Simulation summary

rev-vdW-DF2 gives RhCl(CO)2* → RhCl(CO)* + CO* on Rh(211) with 7.5 CO/nm² preadsorbed (1.07 nm² surface supercell) (remark: the saddle has no imaginary mode on a rigid slab; the saddle is mainly another motion than the bond's breaking) a Rh-C distance in the transition state (breaking bond) of 2.86 Å, a net Bader charge on the adsorbate in the transition state of -0.24 e and a zero-point correction to the forward barrier of 0.00 eV.

LAK on r2SCAN geometries gives an O atom (bonded to 2 Ga and 2 Zn; 3.15 Å from the defect) at interstitial H (charge +1; as a hydroxyl; nearest metals Zn at 2.4 Å, Ga at 2.5 Å, Ga at 2.8 Å, Ga at 2.8 Å and Ga at 2.9 Å) in amorphous Ga-Zn oxide (Ga:Zn = 2:1) (remark: such values missed their lab check; a learned potential made the glass; includes a lasting rearrangement of the glass; the sign means little, as η is near 1) a quadrupole coupling C_Q of ¹⁷O of 3.72 MHz.

HSE predicts that substitutional calcium on the aluminum site adjacent to substitutional hafnium on the aluminum site (Ca_Al–Hf_Al) in α-aluminium oxide (ground-state configuration in each charge state) (remark: the supercell may bias an open shell's anisotropy; not checked against measurements) has a change in formation energy at a hydrostatic volume change of -1.5% (charge -1, Fermi level at the valence band top) of 598 meV, a change in formation energy at a hydrostatic volume change of +1.5% (charge -1, Fermi level at the valence band top) of -582 meV, a change in formation energy at -2% biaxial strain in the (001) plane (charge -1, Fermi level at the valence band top) of 1526 meV, a change in formation energy at +2% biaxial strain in the (001) plane (charge -1, Fermi level at the valence band top) of -1680 meV, a change in formation energy at -1% strain under uniaxial stress along [100] in the most favourable orientation (charge -1, Fermi level at the valence band top) of 258 meV and a change in formation energy at +1% strain under uniaxial stress along [100] in the most favourable orientation (charge -1, Fermi level at the valence band top) of -302 meV.

r2SCAN-D4/SMD//B3LYP-D4 gives the H3PO4-promoted hydrolytic scission of the Si-O bond in SiF3-OGe(OH)3, modelling oxidized SiGe, in aqueous solution (with 3 extra explicit water molecules and 1 M etchant, via an associative route) (remark: this method missed its lab check) a Gibbs energy of the reactant complex relative to the separated reactants (25 °C) of 12.1 kJ/mol.

HSE06-D3(BJ)//r2SCAN+rVV10 with a CCSD(T) cluster correction predicts that the etch step (*Si)(*SiH)2Si• + SF4(g) → (*Si)(*SiH)2SiF + SF3(g) (the dangling bond taking F from SF4) on (110)-oriented silicon in which every top surface atom carries one H atom (1.25 nm² supercell) (remark: this method missed its lab check on barriers; semilocal DFT tends to lower or remove radicals' barriers) has an activation barrier (from the adsorbed state) of 0.51 eV, a transition-state energy (relative to the separated reactants) of 0.38 eV and an overall barrier (largest rise from any state to a later one, desorption included) of 0.51 eV.

r2SCAN+rVV10//rev-vdW-DF2 gives the reaction Si3H8* → SiH3SiHSiH3* + H* on Si-terminated Mo3Si(110) precovered with 8.9 Si per nm² (1.35 nm² cell) (remark: the same calculation in rev-vdW-DF2 missed its lab check on clean surfaces' barriers; the barrier may be too low, as DFT didn't follow the whole path) an activation barrier from the adsorbed reactant of 0.28 eV, a reverse activation barrier from the separately adsorbed products of 1.57 eV and an energy of the transition state relative to the gas-phase reactant of -0.27 eV.

G0W0@ωB97X-D3(BJ)//ωB97X-D3(BJ) gives gaseous Al2Me6 (name: trimethylaluminium dimer) (remark: not checked against measurements) a binding energy of occupied level 8 (counted from the highest, with levels of like energy grouped) of 14.8 eV, a binding energy of occupied level 9 (counted from the highest, with levels of like energy grouped) of 15.3 eV, a binding energy of occupied level 10 (counted from the highest, with levels of like energy grouped) of 21.6 eV, a binding energy of occupied level 11 (counted from the highest, with levels of like energy grouped) of 22.7 eV and a binding energy of occupied level 12 (counted from the highest, with levels of like energy grouped) of 23.2 eV.

LC-ωPBE-D3(BJ)/SMD//B3LYP-D4 predicts that Si-Si scission by OH⁻(aq) (Si model cluster: SiH2(SiH3)-SiH3) (etchant 1 mol dm⁻³, 1 additional explicit solvent water, associative mechanism) (remark: this method missed its lab check; the change with temperature is unreliable; the vibrations don't confirm a saddle; with so few waters the barrier may be far off) has a log10 of the Eyring rate per bond in s⁻¹ (80 °C, 1 mol/L of etchant) of 5.9.

r2SCAN ΔSCF predicts that the nearest metal to an H on metal at interstitial H (charge -1) in amorphous InZnO_x (In/Zn = 5/1) (remark: not checked against measurements; a learned potential made the glass; without the cell's charged background, about 0.2 eV higher per unit of positive charge; some sites aren't minima in HSE06; some sites include a lasting rearrangement of the glass; most sites probably have a lower form) has a core-level In 3d binding-energy shift (relative to its element's mean in the defect-free film, mean over 25 sites where that is In) of -0.10 eV, a core-level In 3d binding-energy shift (relative to its element's mean in the defect-free film, lowest of 25 sites where that is In) of -0.77 eV, a core-level In 3d binding-energy shift (relative to its element's mean in the defect-free film, highest of 25 sites where that is In) of 0.30 eV, a core-level In 3d binding-energy shift (relative to its element's mean in the defect-free film, mean over the 6 sites where it's bonded to 4 O and 1 H) of -0.12 eV and a core-level In 3d binding-energy shift (relative to its element's mean in the defect-free film, mean over the 18 sites where it's bonded to 5 O and 1 H) of -0.09 eV.

HSE06 ΔSCF on r2SCAN+rVV10 geometries predicts that a C atom (in CH3; bonded to 3 H, and to Si of the surface) of the adsorbed product of the step AlMe2(OiPr) → AlMe(OiPr)* + Me* on bare β-Si3N4 (0001) surface (at a coverage of 0.67/nm²) (remark: its lab check passed, but had no case like this; the surface is metastable, as it has a lower form; the product may have lower forms) has a core-level C 1s binding energy (from the vacuum level of the adsorbate-free surface, calibrated to one measured line) of 288.98 eV.

PBEsol on HSE06 geometries gives an O vacancy with added H (charge +1; 1.0 Å into the amorphous InGaZnO4 from the interface; nearest its centre are H at 0.0 Å, In at 1.9 Å and In at 2.1 Å) in a stack of amorphous SiO2 on amorphous InGaZnO4 (model 2) (remark: atoms' shifts narrowly missed their lab check; one small model of the interface; includes a wider rearrangement of the stack) an initial-state O 1s binding-energy shift caused by the defect (one atom 3.4 Å from the defect's centre) of 0.98 eV, an initial-state Ga 2p binding-energy shift caused by the defect (one atom 3.5 Å from the defect's centre) of 0.29 eV, an initial-state Zn 2p binding-energy shift caused by the defect (one atom 3.5 Å from the defect's centre) of 0.24 eV and an initial-state O 1s binding-energy shift caused by the defect (one atom 3.6 Å from the defect's centre) of 1.91 eV.

r2SCAN ΔSCF on r2SCAN+rVV10 geometries predicts that a C atom (in C4H13N2Si; bonded to 3 H and N; C-N 1.49 Å; one of 2 alike) of reacted SiH(NMe2)3 (split into C4H13N2Si (on Ga and N) and C2H6N (on Ga)) on bare GaN(10-10) surface (at a coverage of 1.01/nm²) (remark: its lab check passed, but had no case like this; other products may be lower) has a core-level C 1s binding energy (from the vacuum level of the adsorbate-free surface, calibrated to one measured line) of 291.06 eV.

HISS + one-dimensional multiphonon theory with HSE06 coupling gives substitutional tellurium on the arsenic site adjacent to a gallium-site vacancy (Te_As–V_Ga) in zinc-blende gallium(III) arsenide (net magnetization 2 μB (q = 0), 1 μB (q = -1)) (remark: from an extrapolated curve; such values missed their lab check badly, and real capture can be far faster) a direct multiphonon capture cross-section at 300 K (hole capture at charge -1) of 1e-14 cm².

r2SCAN-D4//ωB97X-D3(BJ) predicts that the product complex for the gas-phase protonolysis reaction RhF6 + HCOOH → Rh(HCOO)F5 + HF (quartet PES) (remark: not checked against measurements) has an enthalpy at 298 K relative to the separated reactants of -40.9 kJ/mol.

HSE predicts that substitutional silicon on the hafnium site adjacent to an interstitial hydrogen atom (Si_Hf–H_i) in monoclinic hafnium dioxide in P2_1/c (net magnetization 0 μB (q = +1), 1 μB (q = 0)) (remark: one charge is never the lowest (negative U); one vibration describes it poorly; the host also self-traps holes; such barriers missed their lab check, and real ones can be far lower) has a classical capture barrier from the configuration-coordinate curves (hole capture at charge 0) of 1.01 eV.

r²SCAN predicts that InGaZnO4 (space group R3m) with 4% W substitution on the In sublattice (4.9×10²⁰ cm⁻³) (separate Ga and Zn layers, neutral dopants (periodic supercell), pristine r2SCAN lattice, site symmetry 3m, spin-orbit coupling excluded) (remark: not checked against measurements; dopant states pin the Fermi level, so the carrier count is an estimate) has a Fermi level above the conduction band edge of 0.677 eV.

r2SCAN+rVV10 gives the reaction C(CH3)3* → H* + CH2C(CH3)2(g) (β-hydride elimination; the group's β H atom goes to the Ge atom that bore the alkyl) at the two atoms of one dimer (Ge-C(CH3)3 and Ge-H) on otherwise H-covered Ge(001)-2×1 (2.56 nm² cell) (remark: not checked against measurements) a reaction energy (to the separated products) of 1.38 eV.

r2SCAN+rVV10 predicts that the band of the bend of OH bonded to Si (mixed with the Si-O stretch of OH bonded to Si; motion of the slab's own bonds; one mode per cell) at the reacting site before the step O-SiMe3* + SiH2(NEt2)2 → O-SiH2(NEt2)* + SiMe3(NEt2) (earlier: SiMe3(NMe2) binds at O-H and loses NMe2 as HNMe2) on (101)-oriented alpha-cristobalite SiO2 with 4.9 Q3 Si-OH surface sites per nm² (1.6 nm² supercell) (remark: such values missed their lab check in r2SCAN+rVV10) has a harmonic wavenumber of 980 cm-1.

r2SCAN on HSE06 geometries gives Pt on Mg's site in MgO in Fm-3m (charge -1, spin 1/2, about D4h symmetry, nucleus: O with 5 Mg at 1.89 to 2.08 Å, 2.45 Å from the atom with the most spin, mean of 2 alike) (remark: in a test radical the isotropic part was over 25% off the all-electron value) an isotropic ¹⁷O hyperfine coupling a of 22.1 MHz and an axial ¹⁷O hyperfine coupling b (A∥ = a + 2b) of 1.91 MHz.

harmonic transition-state theory on r2SCAN+rVV10//rev-vdW-DF2 predicts that the reaction Si3H8* → SiH3SiH2* + SiH3* on Co/Si-terminated CoSi(100) precovered with 3.4 CH2CHCH2 per nm² (1.17 nm² cell) (remark: the same calculation in rev-vdW-DF2 missed its lab check on clean surfaces' barriers; the barrier may be far too high, as the path may not begin at the reactant's lowest pose; the layer rearranges into a higher form than its reference, and a lower one may exist; a lower path, on which other bonds change too, may exist; the slab's lower magnetic state isn't used) has a log10 of the reaction probability per collision from the gas (300 °C, if the layer doesn't block it) of -11.8.

ωB97X-D3(BJ) gives the gas-phase ligand exchange WH2Cp2 + AlI3 → WHCp2I + AlHI2 a reaction entropy at 298 K and 1 bar of 9.8 J/(mol K) and a zero-point contribution to the reaction enthalpy of -0.9 kJ/mol.

optB88-vdW//rev-vdW-DF2 gives Si3H8* dissociation into SiH3SiH2SiH2* and H* on Si-terminated NbSi2(10-12) with 5.2 preadsorbed I atoms per nm² (1.53 nm² surface supercell) (remark: not checked against measurements; an adsorbed state may be short-lived; the layer rearranges into a higher form than its reference, and a lower one may exist) a reaction energy (each species adsorbed separately) of -0.58 eV.

HSE06 ΔSCF on r2SCAN+rVV10 geometries gives a Cl atom (in Cl2Si; bonded to Si; one of 2 alike) of reacted SiCl4 (split into Cl2Si (on O) and 2 × Cl (on Ga)) on bare β-Ga2O3 (010) surface (at a coverage of 0.73/nm²) (remark: not checked against measurements; the surface is metastable, as it has a lower form; other products may be lower) a core-level Cl 2p3/2 binding-energy shift (relative to Cl bonded to Si in gaseous SiCl4) of -1.11 eV.

rev-vdW-DF2 gives H2 on Ir(111) with 2.5 hfac nm⁻² preadsorbed (1.61 nm² cell, hfac: hexafluoroacetylacetonate) (remark: this method missed its lab check on clean surfaces; an adsorbed state may be short-lived; only a state on top of the layer, and a chemisorbed one may have been missed; it may split as it lands) an adsorption energy (negative if bound) of -0.05 eV.

PBEsol on HSE06 geometries gives Bi on Sn's site in rutile SnO2 in P42/mnm (charge 0, spin 1/2, about D2h symmetry, nucleus: O with 2 Sn at 2.05 Å and 1 Bi at 2.18 Å, 2.18 Å from the atom with the most spin, mean of 4 alike) an isotropic ¹⁷O hyperfine coupling a of -59.2 MHz, an axial ¹⁷O hyperfine coupling b (A∥ = a + 2b) of -15.0 MHz, a quadrupole coupling eQVzz/h of ¹⁷O of 6.68 MHz and a net spin on the atom (in its Voronoi cell) of 0.097 electrons.

r²SCAN gives vacancy-assisted manganese migration in cubic RuSi (ruthenium monosilicide) in Pm-3m (occupying the Ru lattice site, associated with a missing Ru atom) (remark: this method missed its lab check; an upper bound; sensitive to the numerical settings) an activation energy of diffusion at a fixed vacancy concentration of 3.96 eV.

DD-RSH-CAM gives Nb on Al's site in GaAl7N8 in Cm (an ordered alloy, on the 4b site with 4 N neighbours at a mean 1.89 Å) a highest stable charge of 2 e and a lowest stable charge of -1 e.

HSE06 on r2SCAN geometries gives an O atom (bonded to 2 In and 1 Ga at 1.83 to 2.12 Å) in amorphous InGaO_x (In/Ga = 2/1) (sample 6, generated by quenching, no defect introduced) (remark: such values missed their lab check; a learned potential made the glass) a quadrupole coupling C_Q of ¹⁷O of 5.57 MHz.

HSE06-D3(BJ)//r2SCAN+rVV10 gives the reaction Pd* + Cl* + HI(g) → PdI* + HCl(g) at a top Pd atom (originally bonded to 4 Cl) on α-PdCl2(110) surface (surface unit cell of 1.55 nm²) (remark: not checked against measurements) a reaction energy of the ligand's uptake of -0.74 eV.

B3LYP-D4/C-PCM with 12 explicit outer waters gives the [Ti(H2PO4)(H3PO4)(OH)(H2O)3]2+ cation in aqueous media (octahedral, singlet, ligand bound by 2 phosphoryl O, protonated at phosphoryl O ×5; ligand, in any protonation state: phosphate) a mean bond length from Ti to the ligand's phosphoryl O of 1.909 Å, a mean bond length from Ti to hydroxide of 1.744 Å, a mean bond length from Ti to water of 2.102 Å, a number of hydrogen bonds donated to the outer waters of 10 and a number of hydrogen bonds accepted from the outer waters of 3.

harmonic transition-state theory on RPBE//rev-vdW-DF2 gives the decomposition of surface-bound H2O to surface-bound OH and H on Ru(0001) with 2.9 coadsorbed CH2CHCH2 per nm² (1.02 nm² surface supercell) a log10 of the backward rate constant in s⁻¹ (300 °C, per site at unit coverages) of 5.4.

LAK on r2SCAN geometries predicts that a Ga atom (bonded to 4 O; 3.25 Å from the defect) at an O vacancy holding one H (charge -1; as H on metal; the missing O was bonded to 1 In and 2 Ga; nearest metals In at 1.7 Å, Ga at 1.9 Å, Ga at 1.9 Å, Ga at 3.2 Å and Ga at 3.6 Å) in a-InGaZnO (In:Ga:Zn = 1:4:1) (remark: such values missed their lab check; a learned potential made the glass; metals trap two of the electrons, and in HSE06 such forms are almost never as stable as charge +1) has a quadrupole coupling C_Q of ⁷¹Ga of 11.8 MHz.